Calculated properties

1. wurtzite GaN (P63mc): r2SCAN with the gap of HSE06, with independent particles optical constant k of the film at 532 nm 0.00, n_film(532 nm) 2.31
2. Ti5CaO11 (Pnma): r2SCAN with the gap of HSE06, with independent particles optical constant k of the film at 532 nm 0.00, n_film(532 nm) 2.25
3. In2Sc4O9 (P-3c1): r2SCAN with the gap of HSE06, with independent particles optical constant k of the film at 532 nm 0.00, n_film(532 nm) 2.05
4. TiLaSbO6 (P312): r2SCAN with the gap of HSE06, with independent particles optical constant k of the film at 532 nm 0.00, n_film(532 nm) 2.04
5. AlGaSb2 (P-4m2): r2SCAN with the gap of HSE06, with independent particles optical constant k of the film at 532 nm 0.64, n_film(532 nm) 4.68